Relaxed structures from a DFT study of the Al vacancy at the As core of the 30° Shockley partial in AlAs (F-43m)

They can include metastable forms and reference structures, such as a clean host or a free molecule. Learned potentials proposed many of the starting structures, and made any amorphous part.

The defect in the dipole's cell (Al287As288, charge +1), relaxed in r2SCAN:
575
Lattice="21.4726 -19.6914 0.9582 20.3661 19.6914 -0.876 0 0 16.0645" pbc="T T T"
As 12.51 9.406 -0.376
Al 14.849 10.225 -0.252
Al 28.77 10.244 -0.307
As 17.216 6.137 -0.206
As 24.189 6.133 -0.175
Al 26.501 6.947 -0.229
Al 19.545 6.95 -0.173
As 19.516 9.409 -0.185
As 26.468 9.409 -0.229
Al 21.838 10.225 -0.178
As 14.876 12.688 -0.226
Al 24.153 13.506 -0.164
Al 24.261 3.674 -0.121
As 21.841 12.687 -0.141
Al 17.209 13.508 -0.149
As 17.276 15.967 -0.059
As 24.189 15.972 -0.093
Al 15.152 0.406 0.012
Al 19.607 16.804 -0.034
As 12.828 -0.455 0.102
Al 13.008 -2.922 0.24
Al 26.911 -2.865 0.221
As 29.344 -6.96 0.382
As 31.693 -3.602 0.37
Al 10.734 -6.261 0.475
Al 31.672 -6.086 0.474
As 10.745 -3.802 0.524
As 8.4 -6.994 0.607
Al 6.121 -2.878 0.771
Al 34.047 -2.821 0.83
As 6.206 -0.387 0.928
Al 3.925 0.474 0.915
As 41.279 -0.424 1.074
Al 38.977 0.41 1.137
As 34.212 -0.377 1.232
As 4.228 2.901 1.214
Al 6.592 3.642 1.334
As 6.664 6.112 1.375
Al 34.544 3.748 1.479
As 34.585 6.2 1.514
As 32.237 3.021 1.636
Al 9.003 6.924 1.557
Al 11.347 10.263 1.61
As 11.443 2.815 1.702
As 13.707 6.137 1.711
Al 29.955 7.009 1.659
As 29.937 9.46 1.68
Al 13.762 3.681 1.796
Al 27.726 3.681 1.827
As 20.707 6.13 1.842
As 27.664 6.144 1.771
Al 23.026 6.945 1.833
Al 16.041 6.956 1.79
As 16.024 9.414 1.767
As 22.993 9.404 1.826
Al 18.353 10.229 1.822
Al 25.306 10.217 1.788
As 25.297 12.675 1.825
As 9.445 -0.546 1.86
As 30.081 -0.433 1.916
As 18.453 2.86 1.886
As 25.422 2.857 1.891
Al 20.777 3.673 1.899
As 18.368 12.69 1.859
Al 20.69 13.511 1.878
Al 23.064 16.809 1.945
As 23.256 -0.425 2.03
Al 18.583 0.407 2.026
Al 25.564 0.399 2
As 20.746 15.973 1.965
As 16.262 -0.416 2.061
Al 11.615 0.387 2.101
As 18.759 -16.818 2.213
Al 21.071 -15.987 2.177
Al 21.143 -6.151 2.246
As 21.082 -3.694 2.173
Al 16.426 -2.873 2.192
Al 23.401 -2.879 2.178
As 21.143 -13.527 2.252
Al 16.527 -12.692 2.31
Al 23.463 -12.705 2.261
As 16.533 -10.236 2.332
As 23.492 -10.247 2.284
Al 18.846 -9.423 2.285
Al 25.822 -9.439 2.327
As 18.825 -6.965 2.263
As 25.816 -6.979 2.295
Al 14.178 -6.155 2.339
As 14.119 -3.691 2.284
As 28.1 -3.694 2.269
Al 30.423 -2.834 2.306
Al 32.211 0.668 2.303
Al 28.143 -6.152 2.365
As 30.498 -10.29 2.467
Al 11.889 -9.441 2.46
As 11.874 -6.982 2.492
As 32.841 -6.951 2.513
Al 9.503 -2.864 2.478
Al 7.233 -6.2 2.636
Al 35.185 -6.16 2.73
As 7.244 -3.751 2.72
As 35.241 -3.7 2.818
Al 37.594 -2.887 2.915
Al 7.543 0.414 2.946
As 2.889 -0.416 2.958
Al 0.575 0.415 3.028
As 37.82 -0.432 3.122
Al 35.517 0.372 3.221
As 7.805 2.843 3.338
As 35.665 2.855 3.447
Al 33.43 6.999 3.54
Al 10.175 3.608 3.627
As 10.183 6.085 3.599
As 12.516 9.42 3.642
Al 31.144 3.823 3.676
As 31.102 6.259 3.664
Al 12.513 6.947 3.696
Al 28.777 10.243 3.706
As 14.95 2.857 3.831
As 28.889 2.858 3.824
As 17.214 6.134 3.811
As 24.192 6.133 3.838
Al 19.542 6.949 3.844
Al 26.503 6.954 3.783
As 19.516 9.407 3.831
As 26.47 9.413 3.784
Al 14.851 10.237 3.765
Al 21.837 10.224 3.838
As 14.871 12.701 3.793
Al 24.156 13.507 3.85
As 21.948 2.854 3.914
Al 17.28 3.679 3.88
Al 24.258 3.674 3.891
As 21.842 12.685 3.876
Al 17.205 13.512 3.87
As 24.2 15.972 3.933
As 19.78 -0.42 4.027
As 26.691 -0.425 4.041
Al 22.087 0.399 4.02
Al 28.995 0.379 3.961
As 17.262 15.972 3.966
Al 19.591 16.805 3.986
Al 15.081 0.408 4.061
As 22.222 -16.814 4.178
Al 17.599 -15.997 4.235
Al 24.543 -15.976 4.196
As 17.602 -3.695 4.194
As 24.579 -3.702 4.207
Al 19.912 -2.875 4.166
Al 26.901 -2.872 4.243
As 12.758 -0.426 4.159
As 17.669 -13.531 4.303
As 24.628 -13.52 4.271
Al 19.982 -12.708 4.267
Al 26.965 -12.721 4.335
As 27.001 -10.255 4.346
As 20.003 -10.246 4.29
Al 15.374 -9.427 4.347
Al 22.323 -9.428 4.288
As 15.352 -6.971 4.33
As 22.309 -6.97 4.263
Al 17.662 -6.153 4.269
Al 24.636 -6.159 4.288
Al 12.945 -2.876 4.295
As 13.066 -10.246 4.436
As 29.348 -6.952 4.397
As 31.708 -3.591 4.381
Al 29.333 -9.428 4.451
Al 10.685 -6.145 4.495
Al 31.677 -6.079 4.487
As 10.64 -3.665 4.503
As 8.394 -6.994 4.62
Al 6.145 -2.895 4.765
Al 34.086 -2.851 4.832
As 6.355 -0.432 4.923
Al 32.285 0.666 4.894
Al 4.052 0.429 4.983
As 41.232 -0.422 5.095
Al 38.928 0.411 5.167
As 4.252 2.883 5.232
As 34.424 -0.444 5.266
Al 6.596 3.698 5.316
As 6.659 6.154 5.399
Al 34.567 3.754 5.479
As 34.593 6.204 5.529
Al 9.002 6.947 5.568
Al 11.349 10.273 5.624
As 11.396 2.79 5.704
As 32.28 2.999 5.656
As 13.697 6.123 5.727
Al 29.948 7.013 5.69
As 29.935 9.459 5.701
Al 13.741 3.66 5.803
Al 27.715 3.682 5.816
As 27.658 6.145 5.784
Al 16.034 6.948 5.804
Al 23.03 6.944 5.847
As 16.02 9.408 5.781
As 22.992 9.401 5.841
Al 18.35 10.225 5.836
Al 25.306 10.211 5.803
As 25.292 12.667 5.843
As 18.47 2.862 5.899
As 25.413 2.856 5.904
Al 20.788 3.676 5.914
As 20.712 6.132 5.857
As 18.366 12.684 5.873
Al 20.687 13.507 5.891
As 16.338 -0.423 6.027
As 30.277 -0.365 5.96
Al 18.632 0.409 6.022
Al 25.53 0.398 6.027
As 20.738 15.968 5.976
Al 23.05 16.81 5.954
As 23.231 -0.429 6.051
As 18.745 -16.817 6.23
Al 21.06 -15.986 6.195
As 21.078 -3.695 6.188
Al 16.444 -2.878 6.194
Al 23.396 -2.882 6.195
Al 11.647 0.383 6.228
As 21.14 -13.526 6.267
Al 16.533 -12.689 6.324
Al 23.461 -12.698 6.279
As 16.534 -10.233 6.348
As 23.494 -10.24 6.3
Al 18.848 -9.423 6.302
Al 25.825 -9.43 6.345
As 18.824 -6.966 6.279
As 25.824 -6.967 6.311
Al 14.187 -6.176 6.341
Al 21.141 -6.152 6.263
As 14.146 -3.719 6.266
As 28.125 -3.671 6.281
Al 30.453 -2.795 6.318
Al 11.894 -9.461 6.448
As 11.886 -7.014 6.439
Al 28.154 -6.135 6.38
As 30.499 -10.272 6.484
As 32.84 -6.942 6.531
Al 9.536 -3.011 6.628
Al 7.231 -6.219 6.651
As 7.232 -3.772 6.745
Al 35.182 -6.154 6.756
As 35.229 -3.694 6.861
Al 37.58 -2.877 6.943
As 2.85 -0.415 6.953
Al 0.557 0.422 7.023
Al 7.347 0.44 7.026
As 37.776 -0.419 7.177
As 9.532 -0.602 7.255
Al 35.471 0.434 7.308
As 7.774 2.86 7.333
As 35.663 2.894 7.476
Al 10.159 3.619 7.625
As 10.175 6.094 7.609
Al 33.427 6.997 7.556
Al 31.12 3.758 7.668
As 31.11 6.211 7.671
Al 12.51 6.95 7.706
As 12.515 9.422 7.655
Al 28.769 10.231 7.723
As 14.975 2.862 7.832
As 28.853 2.882 7.83
As 17.222 6.144 7.824
Al 26.5 6.942 7.802
As 19.516 9.41 7.847
As 26.466 9.401 7.801
Al 14.853 10.233 7.779
As 14.878 12.695 7.807
Al 29.027 0.431 7.911
As 21.951 2.854 7.934
Al 17.297 3.691 7.886
Al 24.262 3.673 7.911
As 24.189 6.13 7.856
Al 19.548 6.953 7.858
Al 21.836 10.223 7.853
As 21.835 12.682 7.892
Al 17.21 13.511 7.883
Al 24.146 13.497 7.861
As 24.167 15.957 7.945
As 26.724 -0.416 8.028
Al 15.248 0.421 8.033
Al 22.083 0.398 8.049
As 17.273 15.97 7.976
Al 19.602 16.806 8.002
As 13.003 -0.466 8.102
As 19.777 -0.419 8.056
As 22.221 -16.81 8.19
Al 24.546 -15.976 8.199
As 17.601 -3.697 8.211
As 24.586 -3.697 8.222
Al 19.912 -2.874 8.185
Al 17.606 -15.989 8.259
As 17.671 -13.525 8.321
As 24.627 -13.52 8.284
Al 19.985 -12.705 8.285
As 20.006 -10.244 8.307
Al 22.326 -9.426 8.306
As 15.347 -6.975 8.347
As 22.313 -6.967 8.279
Al 17.66 -6.155 8.286
Al 24.64 -6.157 8.306
Al 13.021 -2.927 8.287
Al 26.91 -2.866 8.252
Al 26.96 -12.71 8.358
As 26.997 -10.247 8.369
Al 15.368 -9.433 8.365
As 29.344 -6.95 8.416
As 31.694 -3.597 8.403
As 13.053 -10.238 8.455
Al 29.331 -9.424 8.469
Al 10.742 -6.315 8.487
Al 31.673 -6.08 8.506
As 10.785 -3.902 8.49
As 8.402 -7.015 8.633
Al 6.095 -2.902 8.759
Al 34.048 -2.818 8.862
As 6.149 -0.433 8.962
Al 3.906 0.447 9.016
As 41.274 -0.423 9.116
Al 38.974 0.411 9.172
As 34.213 -0.374 9.261
As 4.231 2.889 9.251
Al 6.587 3.689 9.324
As 6.655 6.145 9.421
Al 34.544 3.748 9.513
As 34.584 6.2 9.549
Al 8.998 6.942 9.584
Al 11.348 10.27 9.64
As 11.453 2.835 9.677
As 32.236 3.022 9.669
As 13.714 6.146 9.735
Al 29.955 7.004 9.693
As 29.939 9.454 9.713
As 9.609 -0.61 9.794
Al 13.78 3.692 9.801
As 27.663 6.142 9.804
Al 16.048 6.962 9.818
As 16.026 9.418 9.799
Al 25.309 10.215 9.817
As 30.079 -0.432 9.949
As 18.467 2.864 9.916
As 25.421 2.856 9.925
Al 20.787 3.679 9.931
Al 27.725 3.679 9.86
As 20.712 6.135 9.874
Al 23.03 6.947 9.865
As 22.995 9.406 9.857
Al 18.355 10.231 9.854
As 18.367 12.691 9.893
As 25.301 12.675 9.852
Al 20.688 13.51 9.91
Al 11.797 0.425 10.001
Al 25.564 0.399 10.034
As 20.74 15.971 10.001
Al 23.055 16.807 9.978
As 16.349 -0.424 10.074
As 23.256 -0.425 10.066
Al 18.644 0.413 10.061
As 18.756 -16.817 10.247
Al 21.067 -15.985 10.212
As 21.084 -3.693 10.204
Al 16.462 -2.881 10.22
Al 23.403 -2.879 10.21
As 21.142 -13.526 10.286
Al 16.527 -12.693 10.342
Al 23.464 -12.705 10.297
As 23.492 -10.246 10.319
Al 18.847 -9.424 10.317
As 18.826 -6.966 10.295
As 25.815 -6.979 10.333
Al 21.144 -6.15 10.279
As 14.161 -3.721 10.305
As 28.099 -3.693 10.303
Al 30.422 -2.833 10.339
Al 32.21 0.668 10.334
As 16.533 -10.237 10.364
Al 25.822 -9.44 10.371
Al 14.198 -6.181 10.368
Al 28.142 -6.151 10.401
Al 9.551 -3.014 10.387
As 30.497 -10.276 10.502
Al 11.899 -9.47 10.494
As 11.896 -7.018 10.507
As 32.841 -6.945 10.546
Al 7.239 -6.21 10.65
As 7.255 -3.754 10.715
Al 35.184 -6.157 10.763
Al 7.521 0.404 10.838
As 35.239 -3.697 10.852
Al 37.591 -2.886 10.949
As 2.849 -0.422 11.033
Al 0.55 0.419 11.081
As 37.814 -0.431 11.155
Al 35.512 0.372 11.254
As 7.825 2.816 11.314
As 35.662 2.856 11.482
Al 10.181 3.609 11.597
As 10.185 6.082 11.621
Al 33.431 6.997 11.579
Al 31.144 3.823 11.711
As 31.102 6.259 11.699
Al 12.515 6.948 11.717
As 12.515 9.419 11.672
Al 28.781 10.241 11.737
As 17.219 6.14 11.841
Al 26.505 6.956 11.816
As 26.473 9.417 11.816
Al 14.851 10.237 11.796
As 14.87 12.7 11.825
As 14.958 2.863 11.851
As 21.95 2.857 11.949
As 28.888 2.858 11.858
Al 17.295 3.686 11.906
Al 24.26 3.676 11.925
As 24.194 6.136 11.871
Al 19.548 6.953 11.876
As 19.52 9.412 11.863
Al 21.842 10.228 11.869
As 21.85 12.691 11.906
Al 17.203 13.511 11.903
Al 24.164 13.512 11.872
Al 15.185 0.419 12.044
Al 28.994 0.379 11.995
As 17.259 15.971 12
As 24.221 15.98 11.956
Al 19.587 16.804 12.02
As 12.86 -0.461 12.067
As 19.791 -0.418 12.082
As 26.69 -0.424 12.076
Al 22.095 0.401 12.064
As 22.219 -16.811 12.213
Al 24.545 -15.98 12.22
As 17.616 -3.697 12.233
As 24.578 -3.701 12.243
Al 19.924 -2.874 12.204
Al 17.596 -15.996 12.269
As 17.667 -13.53 12.337
As 24.627 -13.525 12.308
Al 19.98 -12.706 12.3
As 20.001 -10.245 12.324
Al 22.321 -9.426 12.322
As 22.308 -6.968 12.297
Al 17.67 -6.156 12.306
Al 24.635 -6.158 12.324
Al 13.025 -2.917 12.313
Al 26.9 -2.872 12.278
Al 26.967 -12.736 12.39
As 27.002 -10.266 12.394
Al 15.378 -9.435 12.384
As 15.359 -6.978 12.369
As 29.347 -6.956 12.433
As 31.706 -3.593 12.415
As 13.068 -10.247 12.481
Al 29.332 -9.432 12.49
Al 10.711 -6.199 12.498
Al 31.675 -6.081 12.522
As 10.694 -3.676 12.46
As 8.399 -6.987 12.648
Al 6.163 -2.869 12.746
Al 34.083 -2.852 12.866
Al 32.285 0.665 12.926
As 6.444 -0.406 12.96
Al 4.088 0.422 13.011
As 41.209 -0.424 13.137
Al 38.912 0.413 13.205
As 34.422 -0.446 13.3
As 4.256 2.869 13.259
Al 6.614 3.602 13.328
As 6.677 6.079 13.444
Al 34.567 3.754 13.514
As 34.593 6.204 13.567
Al 9.004 6.917 13.603
As 11.384 2.82 13.725
As 32.279 2.998 13.69
Al 29.95 7.017 13.724
As 29.936 9.466 13.736
Al 11.345 10.261 13.658
Al 13.774 3.681 13.835
Al 27.716 3.685 13.85
As 13.696 6.133 13.757
As 27.66 6.148 13.818
Al 16.041 6.949 13.837
As 16.02 9.408 13.813
Al 25.311 10.214 13.836
As 18.465 2.862 13.933
As 25.414 2.858 13.938
Al 20.787 3.677 13.948
As 20.712 6.134 13.89
Al 23.031 6.947 13.88
As 22.996 9.407 13.874
Al 18.352 10.225 13.869
As 18.369 12.685 13.904
As 25.292 12.677 13.873
Al 20.691 13.508 13.922
As 30.277 -0.366 13.992
As 20.749 15.969 14.005
Al 23.064 16.807 13.98
As 16.309 -0.419 14.082
As 23.232 -0.427 14.094
Al 18.62 0.41 14.068
Al 25.531 0.4 14.064
Al 12.101 0.551 14.09
Al 21.058 -15.984 14.227
As 21.079 -3.694 14.229
Al 16.46 -2.875 14.23
Al 23.397 -2.88 14.231
As 18.743 -16.817 14.263
As 21.137 -13.524 14.301
Al 23.457 -12.697 14.309
As 23.492 -10.239 14.332
Al 18.847 -9.423 14.338
As 18.824 -6.964 14.318
As 25.824 -6.969 14.346
Al 21.142 -6.151 14.299
As 14.162 -3.723 14.311
As 28.125 -3.673 14.315
Al 16.532 -12.689 14.36
As 16.534 -10.232 14.387
Al 25.824 -9.432 14.382
Al 14.195 -6.185 14.378
Al 28.153 -6.137 14.415
Al 30.452 -2.797 14.352
As 30.498 -10.296 14.518
Al 11.892 -9.45 14.49
As 11.879 -6.989 14.489
As 32.837 -6.952 14.564
Al 9.558 -3.414 14.577
Al 7.232 -6.227 14.684
Al 35.179 -6.16 14.79
As 7.208 -3.736 14.765
As 35.226 -3.699 14.894
Al 37.577 -2.879 14.976
As 2.855 -0.418 14.958
Al 0.558 0.424 15.043
As 37.768 -0.421 15.214
As 7.791 0.201 15.184
Al 35.466 0.433 15.343
As 7.794 2.744 15.386
As 35.663 2.892 15.509
As 10.168 6.047 15.643
Al 33.425 7.004 15.59
Al 10.185 3.562 15.729
Al 31.121 3.76 15.701
As 31.111 6.213 15.704
Al 12.503 6.931 15.749
Al 29.029 0.432 15.944
As 14.953 2.855 15.876
As 28.854 2.883 15.863
Al 17.288 3.682 15.922
As 21.947 2.855 15.968
As 19.757 -0.418 16.101
As 26.728 -0.415 16.062
Al 22.07 0.399 16.087
As 22.227 -16.809 16.218
Al 24.552 -15.971 16.223
Al 19.907 -2.873 16.223
Al 17.605 -15.989 16.292
As 24.627 -13.518 16.311
Al 19.983 -12.705 16.318
As 20.006 -10.244 16.341
Al 22.325 -9.426 16.338
As 22.314 -6.967 16.312
Al 17.656 -6.151 16.322
Al 24.639 -6.155 16.337
As 17.593 -3.69 16.256
As 24.587 -3.696 16.255
As 17.671 -13.526 16.355
Al 26.968 -12.736 16.384
As 27.002 -10.267 16.397
Al 15.367 -9.427 16.402
As 15.342 -6.967 16.392
As 13.05 -10.227 16.493
Al 29.332 -9.436 16.5
